Simulation summary

r2SCAN meta-GGA predicts that Cu<sub>2</sub>BeSiSe<sub>4</sub> in Amm2 has a formation energy of -0.44 eV/atom.

GGA-PBEsol gives YSi3 in Cmcm a formation energy of -0.44 eV/atom.

AM05 gives Pb<sub>2</sub>Ga<sub>2</sub>KCs in P4mm (remark: doubtful: it includes the strain energy of another functional's geometry) a formation energy of -0.18 eV/atom.

r2SCAN meta-GGA gives InZr<sub>6</sub>Hf in P-6m2 a formation energy of -0.12 eV/atom.